DFT results

Formula	Case	Method	Remark	Result
perovskite cell of 8 SrTiO3 units with co-substitution of 6 Sr by Ca and 6 Ti by Hf	one quasi-random cell, stress-free, space group P1, pseudocubic axes a ≤ b ≤ c, single domain at 0 K and fixed strain	DFT (PBEsol)	the same calculation in r2SCAN+rVV10 missed its lab check; the perovskite cell's tilts and polarity may come from its cation order; the cell is polar, so this may be a frozen ferroelectric's response; omits the quantum motion that keeps real SrTiO3 non-polar	directionally averaged static relative permittivity ε_r 41.7; static relative permittivity along the a axis 56.3; b-axis static k value 40.4; static permittivity ε_c 28.3
perovskite cell of 8 CaTiO3 units with co-substitution of 4 Ca by Na and 4 Ti by Nb	one quasi-random cell, stress-free, space group P1, pseudocubic axes a ≤ b ≤ c, single domain at 0 K and fixed strain	DFT (PBEsol)	the same calculation in r2SCAN+rVV10 missed its lab check; the perovskite cell's tilts and polarity may come from its cation order; the cell is polar, so this may be a frozen ferroelectric's response; r2SCAN+rVV10 overestimates undoped CaTiO3's permittivity	directionally averaged static relative permittivity ε_r 135; static relative permittivity along the a axis 189; b-axis static k value 125; static permittivity ε_c 93.3
La/V co-substituted Hf0.5Zr0.5O2 (monoclinic, P21/c) with cation fractions of 9.38% and 9.38%, respectively	stress-free, one quasi-random Hf13Zr13La3V3O64 cell	hybrid DFT (HSE06)	-	mean static dielectric constant at fixed strain 23.2; lowest principal static dielectric constant at constant strain 18.2; middle principal static relative permittivity at fixed strain 24.0; greatest principal value of the static relative permittivity tensor at zero strain change 27.3
anatase-type TiO2 with 4 substitutional V and 1 vacancy, all on the Ti sublattice, per 16-formula-unit cell	lowest arrangement found, stress-free, space group C2, the ideal anatase cell's axes a ≤ b, single domain at 0 K and fixed strain	DFT (PBEsol)	the same calculation in r2SCAN+rVV10 missed its lab check; a very soft mode makes the permittivity uncertain along one axis; the cell is polar, so this may be a frozen ferroelectric's response	directionally averaged static relative permittivity ε_r 95.8; static relative permittivity along the a axis 128; b-axis static k value 128; static permittivity ε_c 30.8
monoclinic (P21/c) Hf0.5Zr0.5O2 with La on 3.12% of the cation sites and P on 3.12% of the cation sites	stress-free, one quasi-random Hf15Zr15LaPO64 cell	hybrid DFT (HSE06)	-	mean static dielectric constant at fixed strain 19.2; lowest principal static dielectric constant at constant strain 16.3; middle principal static relative permittivity at fixed strain 19.9; greatest principal value of the static relative permittivity tensor at zero strain change 21.3
tetragonal (P42/nmc) Hf0.5Zr0.5O2 with Pr on 6.25% of the cation sites and compensating vacancies on 1.56% of the O sites	stress-free, one quasi-random Hf15Zr15Pr2O63 cell	DFT (LDA)	the same calculation in r2SCAN+rVV10 missed its lab check; the tetragonal cell is distorted, and is tetragonal only on average	mean static dielectric constant at fixed strain 42.7; lowest principal static dielectric constant at constant strain 23.5; middle principal static relative permittivity at fixed strain 45.2; greatest principal value of the static relative permittivity tensor at zero strain change 59.4
tetragonal (P42/nmc) ZrO2 with Se on 3.12% of the anion sites	stress-free, Zr32O62Se2 cell	DFT (r2SCAN)	the same calculation in r2SCAN+rVV10 missed its lab check; the tetragonal cell is distorted, and is tetragonal only on average; the cell is held, and may deform if free	mean static dielectric constant at fixed strain 43.1; lowest principal static dielectric constant at constant strain 21.0; middle principal static relative permittivity at fixed strain 46.6; greatest principal value of the static relative permittivity tensor at zero strain change 61.8
Sc,H-codoped t-Hf0.5Zr0.5O2 (P42/nmc) with 3.12% Sc on the cation sublattice and 1.56% H on the anion sublattice	stress-free, one quasi-random Zr16Hf15ScO63H cell	DFT (r2SCAN)	the same calculation in r2SCAN+rVV10 missed its lab check; functionals disagree widely	mean static dielectric constant at fixed strain 73.4; lowest principal static dielectric constant at constant strain 17.9; middle principal static relative permittivity at fixed strain 93.8; greatest principal value of the static relative permittivity tensor at zero strain change 108.6